Calculations on an O vacancy with added N near the interface of orthorhombic Hf0.5Zr0.5O2(100) on amorphous SiO2 (0.7 Å into the orthorhombic Hf0.5Zr0.5O2 from interface 1) with HSE06 (remark: one site in one model; not checked against measurements) yield a binding energy (positive if bound) relative to a free N atom (charge 0 before and after) of 5.96 eV and a binding energy (positive if bound) relative to a free N atom (Fermi level at the CBM of orthorhombic Hf0.5Zr0.5O2) of 8.70 eV. With HISS, we obtain for V_O with added N near the a-HfO₂/a-InGaZn₄O₇ interface (0.2 Å into the amorphous HfO2 from interface 1) (remark: one site in one model; the defect moves or rebonds away from this site; a lower structure may be missing; includes a wider rearrangement of the stack; not checked against measurements) a binding energy (positive if bound) relative to a free N atom (charge +2 before and after) of 0.56 eV, a binding energy (positive if bound) relative to a free N atom (Fermi level at the VBM of amorphous InGaZn4O7) of 2.07 eV and a binding energy (positive if bound) relative to a free N atom (Fermi level at mid-gap of amorphous InGaZn4O7) of 0.56 eV. Calculations on V_O + N near the interface of a-SiO₂ on a-InGaZnO₄ (model 2) (3.2 Å into the amorphous InGaZnO4 from interface 1) with r²SCAN (remark: one site in one model; a nearby site is lower; a lower state of another sort isn't counted; a lower structure may be missing; not checked against measurements) yield a binding energy (positive if bound) relative to a free N atom (Fermi level at the VBM of amorphous InGaZnO4) of 2.13 eV and a binding energy (positive if bound) relative to a free N atom (Fermi level at mid-gap of amorphous InGaZnO4) of 3.71 eV. Calculations on an O vacancy with added N near the interface of amorphous Al2O3 on amorphous InGaZn4O7 (0.2 Å into the amorphous InGaZn4O7 from interface 2) with HSE06 (remark: one site in one model; a lower structure may be missing; not checked against measurements) yield a binding energy (positive if bound) relative to a free N atom (charge +2 before and after) of 2.78 eV. Calculations on an O vacancy with added N near the interface of amorphous Al2O3 on amorphous InGa3Zn2O8 (4.9 Å into the amorphous InGa3Zn2O8 from interface 1) with r²SCAN (remark: one site in one model; a lower structure may be missing; a lower electronic state wasn't relaxed; includes a wider rearrangement of the stack; not checked against measurements) yield a binding energy (positive if bound) relative to a free N atom (Fermi level at the VBM of amorphous InGa3Zn2O8) of 3.03 eV. With HISS, we obtain for V_O with added N near the a-Al₂O₃/a-InGaZnO₄ interface (0.2 Å into the amorphous InGaZnO4 from interface 1) (remark: one site in one model; not checked against measurements) a binding energy (positive if bound) relative to a free N atom (charge +1 before and after) of 3.40 eV, a binding energy (positive if bound) relative to a free N atom (charge 0 before and after) of 3.69 eV and a binding energy (positive if bound) relative to a free N atom (Fermi level at the CBM of amorphous InGaZnO4) of 4.34 eV. Calculations on V_O with added N near the a-HfO₂/a-InGa₃Zn₂O₈ interface (2.5 Å into the amorphous InGa3Zn2O8 from interface 1) with r²SCAN (remark: one site in one model; includes a wider rearrangement of the stack; a lower structure may be missing; its depth differs with its charge; not checked against measurements) yield a binding energy (positive if bound) relative to a free N atom (Fermi level at the VBM of amorphous InGa3Zn2O8) of 5.37 eV and a binding energy (positive if bound) relative to a free N atom (Fermi level at mid-gap of amorphous InGa3Zn2O8) of 3.67 eV. Calculations on the oxygen vacancy after N addition in the near-interface region of Al₂O₃ (amorphous) on In₂O₃(001) (bixbyite) (1.2 Å into the amorphous Al2O3 from interface 1) with HSE06 (remark: one site in one model; a lower structure may be missing; not checked against measurements) yield a binding energy (positive if bound) relative to a free N atom (charge +2 before and after) of 1.47 eV, a binding energy (positive if bound) relative to a free N atom (Fermi level at the VBM of bixbyite In2O3) of 2.79 eV, a binding energy (positive if bound) relative to a free N atom (Fermi level at mid-gap of bixbyite In2O3) of 1.49 eV and a binding energy (positive if bound) relative to a free N atom (Fermi level at the CBM of bixbyite In2O3) of 2.69 eV. Calculations on an O vacancy with added N near the interface of amorphous Al2O3 on amorphous In3GaZn2O8 (0.4 Å into the amorphous In3GaZn2O8 from interface 1) with r²SCAN (remark: one site in one model; a lower structure may be missing; not checked against measurements) yield a binding energy (positive if bound) relative to a free N atom (Fermi level at the VBM of amorphous In3GaZn2O8) of 0.15 eV, a binding energy (positive if bound) relative to a free N atom (Fermi level at mid-gap of amorphous In3GaZn2O8) of 1.04 eV and a binding energy (positive if bound) relative to a free N atom (Fermi level at the CBM of amorphous In3GaZn2O8) of 2.22 eV. Calculations on V_O with added N near the a-HfO₂/a-In₃GaZn₂O₈ interface (2.9 Å into the amorphous In3GaZn2O8 from interface 1) with HSE06 (remark: one site in one model; includes a wider rearrangement of the stack; a lower structure may be missing; its depth differs with its charge; not checked against measurements) yield a binding energy (positive if bound) relative to a free N atom (Fermi level at the VBM of amorphous In3GaZn2O8) of 3.99 eV.